{"compound": "triclinic PdPt3Te7Se", "space_group": "P1", "method": "r²SCAN", "remark": "doubtful: differences from other cells or methods may come from unequal k-meshes, smearings or other settings", "shear modulus (Hill average) [GPa]": 30.31, "Young's modulus (Hill average) [GPa]": 82.22}
{"compound": "ZrTi2VN4", "space_group": "R-3m", "method": "MACE-MPA-0 (machine-learned potential)", "shear modulus (Hill average) [GPa]": 126.0, "Young's modulus (Hill average) [GPa]": 324.9, "elastic constant C11 [GPa]": 413.5, "elastic constant C12 [GPa]": 157.3, "elastic constant C13 [GPa]": 191.8, "elastic constant C33 [GPa]": 406.8}
{"compound": "Sc3RuCoAlGa3", "space_group": "P-6", "method": "MACE-MPA-0 (machine-learned potential)", "shear modulus (Hill average) [GPa]": 58.82, "Young's modulus (Hill average) [GPa]": 149.0, "elastic constant C11 [GPa]": 194.9, "elastic constant C12 [GPa]": 68.26, "elastic constant C13 [GPa]": 74.80, "elastic constant C33 [GPa]": 141.4}
{"compound": "hexagonal ordered Ba0.5Sr0.5Mg6Zn4", "space_group": "P-6m2", "method": "PET-OMAD-S (machine-learned potential)", "shear modulus (Hill average) [GPa]": 25.76, "Young's modulus (Hill average) [GPa]": 63.50, "elastic constant C11 [GPa]": 70.42, "elastic constant C12 [GPa]": 26.43, "elastic constant C13 [GPa]": 21.58, "elastic constant C33 [GPa]": 76.37}
{"compound": "Ga2SiSe", "space_group": "I-42d", "method": "PET-OMAD-S (machine-learned potential)", "shear modulus (Hill average) [GPa]": 32.07, "Young's modulus (Hill average) [GPa]": 81.50, "elastic constant C11 [GPa]": 87.54, "elastic constant C12 [GPa]": 46.83, "elastic constant C13 [GPa]": 43.07, "elastic constant C33 [GPa]": 91.80}
{"compound": "tetragonal MoRh4Pt4", "space_group": "I4/mmm", "method": "SevenNet-0 (machine-learned potential)", "shear modulus (Hill average) [GPa]": 60.98, "Young's modulus (Hill average) [GPa]": 168.7, "elastic constant C11 [GPa]": 340.0, "elastic constant C12 [GPa]": 154.5, "elastic constant C13 [GPa]": 221.0, "elastic constant C33 [GPa]": 292.9}
{"compound": "tetragonal YVGe", "space_group": "P4/nmm", "method": "MACE-MPA-0 (machine-learned potential)", "shear modulus (Hill average) [GPa]": 17.91, "Young's modulus (Hill average) [GPa]": 49.56, "elastic constant C11 [GPa]": 109.2, "elastic constant C12 [GPa]": 76.49, "elastic constant C13 [GPa]": 45.61, "elastic constant C33 [GPa]": 94.84}
{"compound": "trigonal Ni3Au2CuSn6", "space_group": "P-3m1", "method": "PET-OMat-S (machine-learned potential)", "shear modulus (Hill average) [GPa]": 36.97, "Young's modulus (Hill average) [GPa]": 97.82, "elastic constant C11 [GPa]": 128.6, "elastic constant C12 [GPa]": 74.06, "elastic constant C13 [GPa]": 65.73, "elastic constant C33 [GPa]": 163.4}
{"compound": "orthorhombic TiSnS4", "space_group": "Imma", "method": "PET-MAD-S 1.6 (machine-learned potential)", "shear modulus (Hill average) [GPa]": 29.25, "Young's modulus (Hill average) [GPa]": 72.50, "Poisson's ratio (Hill average)": 0.239, "longitudinal speed of sound in a polycrystal [km/s]": 4.781, "transverse speed of sound in a polycrystal [km/s]": 2.799, "elastic Debye temperature [K]": 330.5}
{"compound": "tetragonal Cd6NiPtAu4", "space_group": "I4/mmm", "method": "PET-OMat-S (machine-learned potential)", "shear modulus (Hill average) [GPa]": 19.15, "Young's modulus (Hill average) [GPa]": 53.98, "highest zone-centre vibration of the computed cell [cm⁻¹]": 157.0, "energy of mixing from Cd3PtAu2 and Cd3NiAu2 in the P4/mmm structure [meV/atom]": -0.413, "Poisson's ratio (Hill average)": 0.409, "longitudinal speed of sound in a polycrystal [km/s]": 3.110}
{"compound": "tetragonal CoNiAu2Sn8", "space_group": "I4/mmm", "method": "MACE-MPA-0 (machine-learned potential)", "shear modulus (Hill average) [GPa]": 19.46, "Young's modulus (Hill average) [GPa]": 53.77, "highest zone-centre vibration of the computed cell [cm⁻¹]": 157.8, "energy of mixing from NiAuSn4 and CoAuSn4 in the P4/mmm structure [meV/atom]": 0.890, "Poisson's ratio (Hill average)": 0.381, "longitudinal speed of sound in a polycrystal [km/s]": 3.424}
{"compound": "tetragonal SrMg3La2", "space_group": "P4/mmm", "method": "MACE-MPA-0 (machine-learned potential)", "shear modulus (Hill average) [GPa]": 18.74, "Young's modulus (Hill average) [GPa]": 47.06, "elastic constant C11 [GPa]": 47.03, "elastic constant C12 [GPa]": 25.64, "elastic constant C13 [GPa]": 25.13, "elastic constant C33 [GPa]": 43.23}
{"compound": "hexagonal BaAu2Sn", "space_group": "P63/mmc", "method": "PET-OMat-S (machine-learned potential)", "shear modulus (Hill average) [GPa]": 15.35, "Young's modulus (Hill average) [GPa]": 41.01, "elastic constant C11 [GPa]": 69.76, "elastic constant C12 [GPa]": 41.22, "elastic constant C13 [GPa]": 27.69, "elastic constant C33 [GPa]": 51.13}
{"compound": "Fe2Pd2Ni3Pt3", "space_group": "P1", "method": "EAM (force field)", "shear modulus (Hill average) [GPa]": 52.19, "Young's modulus (Hill average) [GPa]": 144.2, "highest zone-centre vibration of the computed cell [cm⁻¹]": 252.5, "energy of mixing from FePdNi3 and FePdPt3 in the P-1 structure [meV/atom]": -44.26, "Poisson's ratio (Hill average)": 0.382, "longitudinal speed of sound in a polycrystal [km/s]": 4.397}
{"compound": "monoclinic ordered Mg0.2Cd0.8Se0.2Te0.8", "space_group": "Cm", "method": "PET-OMat-S+D3(BJ) (machine-learned potential)", "shear modulus (Hill average) [GPa]": 12.28, "Young's modulus (Hill average) [GPa]": 33.50, "Poisson's ratio (Hill average)": 0.364}
{"compound": "tetragonal Rb2InBr5", "space_group": "P4/mmm", "method": "PBEsol+D3", "shear modulus (Hill average) [GPa]": 5.99, "Young's modulus (Hill average) [GPa]": 16.18, "elastic constant C11 [GPa]": 36.54, "elastic constant C12 [GPa]": 4.58, "elastic constant C13 [GPa]": 7.39, "elastic constant C33 [GPa]": 53.31}
{"compound": "FeCo3Ni12", "space_group": "Amm2", "method": "EAM (force field)", "shear modulus (Hill average) [GPa]": 77.82, "Young's modulus (Hill average) [GPa]": 203.4, "highest zone-centre vibration of the computed cell [cm⁻¹]": 318.7, "energy of mixing from CoNi3 and FeNi3 in the I4/mmm structure [meV/atom]": -1.746, "Poisson's ratio (Hill average)": 0.307, "longitudinal speed of sound in a polycrystal [km/s]": 5.618}
{"compound": "Ta2VO6", "space_group": "C2/m", "method": "CHGNet 0.3.0 (machine-learned potential)", "shear modulus (Hill average) [GPa]": 39.49, "Young's modulus (Hill average) [GPa]": 103.0, "Poisson's ratio (Hill average)": 0.304, "longitudinal speed of sound in a polycrystal [km/s]": 4.405, "transverse speed of sound in a polycrystal [km/s]": 2.336, "elastic Debye temperature [K]": 330.8}
{"compound": "rhombohedral ordered Sc0.375In0.25Al0.375N", "space_group": "R3m", "method": "GGA-PBEsol", "shear modulus (Hill average) [GPa]": 135.9, "Young's modulus (Hill average) [GPa]": 337.4, "elastic constant C11 [GPa]": 413.6, "elastic constant C12 [GPa]": 136.9}
{"compound": "SrCa4Ag2", "space_group": "P21/m", "method": "PET-OMat-S (machine-learned potential)", "shear modulus (Hill average) [GPa]": 10.51, "Young's modulus (Hill average) [GPa]": 27.38, "Poisson's ratio (Hill average)": 0.302, "longitudinal speed of sound in a polycrystal [km/s]": 3.419, "transverse speed of sound in a polycrystal [km/s]": 1.821, "elastic Debye temperature [K]": 185.7}
{"compound": "Ti4CoAg", "space_group": "P4/mmm", "method": "EAM (force field)", "shear modulus (Hill average) [GPa]": 35.00, "Young's modulus (Hill average) [GPa]": 94.74, "elastic constant C11 [GPa]": 149.0, "elastic constant C12 [GPa]": 66.42, "elastic constant C13 [GPa]": 103.0, "elastic constant C33 [GPa]": 130.8}
{"compound": "orthorhombic ordered Cd0.2Zn0.8Se0.8Te0.2", "space_group": "Imm2", "method": "GGA-PBEsol", "shear modulus (Hill average) [GPa]": 23.84, "Young's modulus (Hill average) [GPa]": 63.03, "Poisson's ratio (Hill average)": 0.322, "longitudinal speed of sound in a polycrystal [km/s]": 4.044, "transverse speed of sound in a polycrystal [km/s]": 2.074}
{"compound": "rhombohedral Ca3MgO8", "space_group": "R-3", "method": "SevenNet-l3i5 (machine-learned potential)", "shear modulus (Hill average) [GPa]": 26.33, "Young's modulus (Hill average) [GPa]": 71.22, "highest zone-centre vibration of the computed cell [cm⁻¹]": 910.6, "energy of mixing from MgO2 and CaO2 in the Pa-3 structure [meV/atom]": 15.09, "Poisson's ratio (Hill average)": 0.353, "longitudinal speed of sound in a polycrystal [km/s]": 6.188}
{"compound": "Pt2CoNi3Cu6", "space_group": "Cm", "method": "EAM (force field)", "shear modulus (Hill average) [GPa]": 58.82, "Young's modulus (Hill average) [GPa]": 157.6, "highest zone-centre vibration of the computed cell [cm⁻¹]": 291.6, "energy of mixing from PtNi2Cu3 and PtCo2Cu3 in the Amm2 structure [meV/atom]": 0.179, "Poisson's ratio (Hill average)": 0.340, "longitudinal speed of sound in a polycrystal [km/s]": 4.494}
{"compound": "V10CuAu", "space_group": "C2/m", "method": "PET-OMAD-S (machine-learned potential)", "shear modulus (Hill average) [GPa]": 62.42, "Young's modulus (Hill average) [GPa]": 167.8, "highest zone-centre vibration of the computed cell [cm⁻¹]": 287.8, "energy of mixing from V5Au and V5Cu in the Cmmm structure [meV/atom]": 0.183, "Poisson's ratio (Hill average)": 0.344, "longitudinal speed of sound in a polycrystal [km/s]": 5.693}
{"compound": "trigonal LaScCu2Ni2", "space_group": "P-3m1", "method": "PET-OMat-S (machine-learned potential)", "shear modulus (Hill average) [GPa]": 18.54, "Young's modulus (Hill average) [GPa]": 51.84, "highest zone-centre vibration of the computed cell [cm⁻¹]": 221.6, "energy of mixing from LaScCu4 and LaScNi4 in the P6/mmm structure [meV/atom]": -9.123, "Poisson's ratio (Hill average)": 0.398, "longitudinal speed of sound in a polycrystal [km/s]": 4.023}
{"compound": "monoclinic SrCa2Zn5Ga4", "space_group": "C2", "method": "PET-OMat-S (machine-learned potential)", "shear modulus (Hill average) [GPa]": 27.99, "Young's modulus (Hill average) [GPa]": 70.08, "highest zone-centre vibration of the computed cell [cm⁻¹]": 202.5, "energy of mixing from SrCa2Zn9 and SrCa2Ga9 in the R-3m structure [meV/atom]": -26.13, "Poisson's ratio (Hill average)": 0.252, "longitudinal speed of sound in a polycrystal [km/s]": 3.994}
{"compound": "monoclinic Ga2SeTe2", "space_group": "Cm", "method": "GGA-PBEsol", "shear modulus (Hill average) [GPa]": 17.77, "Young's modulus (Hill average) [GPa]": 43.80, "Poisson's ratio (Hill average)": 0.233, "longitudinal speed of sound in a polycrystal [km/s]": 3.058, "transverse speed of sound in a polycrystal [km/s]": 1.806, "elastic Debye temperature [K]": 194.2}
{"compound": "TaV2Ga", "space_group": "P4/mmm", "method": "PET-OMAD-S (machine-learned potential)", "shear modulus (Hill average) [GPa]": 64.94, "Young's modulus (Hill average) [GPa]": 172.0, "elastic constant C11 [GPa]": 225.6, "elastic constant C12 [GPa]": 158.3, "elastic constant C13 [GPa]": 105.3, "elastic constant C33 [GPa]": 277.8}
{"compound": "monoclinic LaRhSi2", "space_group": "P21/m", "method": "PET-OMat-S (machine-learned potential)", "shear modulus (Hill average) [GPa]": 47.58, "Young's modulus (Hill average) [GPa]": 124.5, "Poisson's ratio (Hill average)": 0.308, "longitudinal speed of sound in a polycrystal [km/s]": 5.173, "transverse speed of sound in a polycrystal [km/s]": 2.724, "elastic Debye temperature [K]": 338.1}
{"compound": "tetragonal ordered SrCuSb0.75As0.25", "space_group": "I4mm", "method": "SevenNet-l3i5 (machine-learned potential)", "shear modulus (Hill average) [GPa]": 16.29, "Young's modulus (Hill average) [GPa]": 41.90, "highest zone-centre vibration of the computed cell [cm⁻¹]": 150.4, "energy of mixing from SrCuAs and SrCuSb in the P4/nmm structure [meV/atom]": 7.225, "Poisson's ratio (Hill average)": 0.286, "longitudinal speed of sound in a polycrystal [km/s]": 3.096}
{"compound": "tetragonal Rb2AsOF5", "space_group": "I4mm", "method": "SevenNet-l3i5 (machine-learned potential)", "shear modulus (Hill average) [GPa]": 6.43, "Young's modulus (Hill average) [GPa]": 16.72, "elastic constant C11 [GPa]": 22.96, "elastic constant C12 [GPa]": 10.17, "elastic constant C13 [GPa]": 9.70, "elastic constant C33 [GPa]": 20.87}